Calculated properties

r2SCAN run on Ca2LaMg5 [I4/mmm] finished: ⟨q_Bader⟩(Ca) = 1.20 e, ⟨q_Bader⟩(La) = 0.37 e, ⟨q_Bader⟩(Mg) = -0.56 e
r2SCAN run on La6AuZn5 [Immm, orthorhombic] finished: ⟨q_Bader⟩(La) = 1.19 e, ⟨q_Bader⟩(Au) = -1.69 e, ⟨q_Bader⟩(Zn) = -1.09 e
r2SCAN run on Ca2Ni3AlAs4 [P-4m2, tetragonal] finished: Ca 3d PDOS at EF (states/eV/Ca atom) = 0.14, Ni 3d PDOS at EF (states/eV/Ni atom) = 0.77, Al 3p PDOS at EF (states/eV/Al atom) = 0.063, As 4s PDOS at EF (states/eV/As atom) = 0.047, As 4p PDOS at EF (states/eV/As atom) = 0.37
r2SCAN run on NiGa3 [Cmcm, orthorhombic] finished: reflectance (λ = 450 nm) = 65 %, reflectance (λ = 550 nm) = 65 %, reflectance (λ = 633 nm) = 66 %, reflectance (λ = 650 nm) = 66 %